First-principles data

formula & space group & method & result \\
\hline
silver metaborate & Cc & r2SCAN & elastic constant C44 13.7 GPa; elastic constant C55 14.0 GPa; elastic constant C66 7.5 GPa; elastic constant C15 3.7 GPa; elastic constant C25 -6.6 GPa; elastic constant C35 -12.0 GPa \\
Na2MgGeO4 & Pc & r2SCAN & elastic constant C11 108 GPa; elastic constant C12 37.9 GPa; elastic constant C13 60.0 GPa; elastic constant C22 114 GPa; elastic constant C23 72.9 GPa; elastic constant C33 120 GPa \\
CsNdNb2O7 & Pmc21 & r2SCAN & elastic constant C11 89.6 GPa; elastic constant C12 47.4 GPa; elastic constant C13 42.6 GPa; elastic constant C22 168 GPa; elastic constant C23 56.8 GPa; elastic constant C33 155 GPa \\
Ca2ScAlS5 & Cmc21 & r2SCAN & elastic constant C11 133 GPa; elastic constant C12 31.0 GPa; elastic constant C13 22.1 GPa; elastic constant C22 87.1 GPa; elastic constant C23 44.6 GPa; elastic constant C33 60.7 GPa \\
Zn3WN4 & Pmn21 & r2SCAN & elastic constant C44 59.3 GPa; elastic constant C55 61.6 GPa; elastic constant C66 63.9 GPa \\
Zn4SiS6 & Cc & r2SCAN & elastic constant C11 109 GPa; elastic constant C12 35.5 GPa; elastic constant C13 28.6 GPa; elastic constant C22 103 GPa; elastic constant C23 29.5 GPa; elastic constant C33 110 GPa \\
AgCu2PS4 & Pmn21 & r2SCAN & elastic constant C44 23.6 GPa; elastic constant C55 28.4 GPa; elastic constant C66 23.1 GPa \\
zinc oxide & R3m & r2SCAN & elastic constant C11 211 GPa; elastic constant C12 130 GPa; elastic constant C13 111 GPa; elastic constant C33 228 GPa; elastic constant C44 36.7 GPa; elastic constant C14 7.8 GPa \\
SrGaPO & P63mc & r2SCAN & elastic constant C11 144 GPa; elastic constant C12 51.5 GPa; elastic constant C13 42.1 GPa; elastic constant C33 107 GPa; elastic constant C44 39.8 GPa \\
La3Gd5O12 & I212121 & r2SCAN and HSE06 & elastic constant C44 60.7 GPa; elastic constant C55 60.3 GPa; elastic constant C66 58.7 GPa \\
Lu2Ti2O7 & P21 & r2SCAN & elastic constant C44 68.6 GPa; elastic constant C55 91.5 GPa; elastic constant C66 106 GPa; elastic constant C15 -0.6 GPa; elastic constant C25 0.6 GPa; elastic constant C35 -1.1 GPa \\
Sm3NiAlS7 & P63 & r2SCAN and HSE06 & elastic constant C11 113 GPa; elastic constant C12 35.0 GPa; elastic constant C13 50.8 GPa; elastic constant C33 101 GPa; elastic constant C44 39.2 GPa \\
Cu2ZnSiTe2Se2 & C2 & r2SCAN & elastic constant C11 102 GPa; elastic constant C12 50.6 GPa; elastic constant C13 38.3 GPa; elastic constant C22 88.5 GPa; elastic constant C23 50.9 GPa; elastic constant C33 100 GPa \\
Li7TaO6 & R3 & r2SCAN & elastic constant C15 11.5 GPa \\
SrNbVO6 & P3 & r2SCAN & elastic constant C15 20.9 GPa \\
NiIn2GeO6 & R3 & r2SCAN+U and HSE06 & elastic constant C11 335 GPa; elastic constant C12 161 GPa; elastic constant C13 108 GPa; elastic constant C33 234 GPa; elastic constant C44 77.5 GPa; elastic constant C14 9.4 GPa \\
YAgCr2O8 & I-4 & r2SCAN & elastic constant C11 163 GPa; elastic constant C12 79.2 GPa; elastic constant C13 77.8 GPa; elastic constant C33 149 GPa; elastic constant C44 38.1 GPa; elastic constant C66 47.4 GPa \\
CaNb3O8 & Cm & PBEsol+U & elastic constant C44 14.2 GPa; elastic constant C55 24.7 GPa; elastic constant C66 31.2 GPa; elastic constant C15 12.0 GPa; elastic constant C25 6.0 GPa; elastic constant C35 31.4 GPa \\
La3Si2O7Cl3 & P21 & r2SCAN & elastic constant C11 145 GPa; elastic constant C12 56.3 GPa; elastic constant C13 59.6 GPa; elastic constant C22 133 GPa; elastic constant C23 53.0 GPa; elastic constant C33 155 GPa \\
ferroelectric rubidium dihydrogen phosphate & - & r2SCAN & elastic constant C11 37.6 GPa; elastic constant C12 29.0 GPa; elastic constant C13 14.6 GPa; elastic constant C22 36.3 GPa; elastic constant C23 14.6 GPa; elastic constant C33 54.4 GPa \\
Nb2Co2InSb & I-42d & r2SCAN & elastic constant C11 313 GPa; elastic constant C12 93.7 GPa; elastic constant C13 94.8 GPa; elastic constant C33 312 GPa; elastic constant C44 68.5 GPa; elastic constant C66 69.0 GPa \\
LaSiBO5 & P31 & r2SCAN & elastic constant C11 225 GPa; elastic constant C12 78.8 GPa; elastic constant C13 123 GPa; elastic constant C33 275 GPa; elastic constant C44 70.1 GPa; elastic constant C14 -3.9 GPa \\
I-copper tungsten sulfide & - & r2SCAN+rVV10 and r2SCAN & elastic constant C11 122 GPa; elastic constant C12 14.4 GPa; elastic constant C13 12.6 GPa; elastic constant C33 27.9 GPa; elastic constant C44 12.8 GPa; elastic constant C66 23.4 GPa \\
magnesium hexafluoroantimonate & C2 & r2SCAN+rVV10 and r2SCAN & elastic constant C44 11.0 GPa; elastic constant C55 18.4 GPa; elastic constant C66 23.1 GPa; elastic constant C15 2.4 GPa; elastic constant C25 -2.7 GPa; elastic constant C35 0.9 GPa \\
In3SeF7 & P3m1 & r2SCAN+rVV10 and r2SCAN & elastic constant C11 75.9 GPa; elastic constant C12 26.0 GPa; elastic constant C13 2.8 GPa; elastic constant C33 11.9 GPa; elastic constant C44 0.9 GPa; elastic constant C14 -0.3 GPa \\
Cu2MgTiSe4 & I-42m & r2SCAN & elastic constant C11 82.3 GPa; elastic constant C12 59.3 GPa; elastic constant C13 55.5 GPa; elastic constant C33 78.6 GPa; elastic constant C44 20.7 GPa; elastic constant C66 26.0 GPa \\
Cu4MnSi2S7 & C2 & r2SCAN and PBEsol+U & elastic constant C44 45.6 GPa; elastic constant C55 29.4 GPa; elastic constant C66 48.0 GPa; elastic constant C15 -13.1 GPa; elastic constant C25 -3.3 GPa; elastic constant C35 9.7 GPa \\
RbBe2B2O4(BO3) & Pmn21 & r2SCAN & elastic constant C44 10.2 GPa; elastic constant C55 65.4 GPa; elastic constant C66 40.7 GPa \\
half-Heusler ScPtSb & F-43m & r2SCAN & elastic constant C11 191 GPa; elastic constant C12 91.1 GPa; elastic constant C44 68.5 GPa \\
InGaS3 & P61 & r2SCAN & elastic constant C11 50.9 GPa; elastic constant C12 22.3 GPa; elastic constant C13 19.7 GPa; elastic constant C33 66.1 GPa; elastic constant C44 23.1 GPa \\
HgZnTe2 & Pmn21 & r2SCAN+rVV10 and r2SCAN & elastic constant C11 70.7 GPa; elastic constant C12 39.2 GPa; elastic constant C13 28.4 GPa; elastic constant C22 73.8 GPa; elastic constant C23 27.9 GPa; elastic constant C33 86.6 GPa \\
low-temperature argyrodite Li6AsS5I & - & r2SCAN & elastic constant C11 47.7 GPa; elastic constant C12 17.0 GPa; elastic constant C13 17.5 GPa; elastic constant C22 50.2 GPa; elastic constant C23 15.4 GPa; elastic constant C33 50.5 GPa \\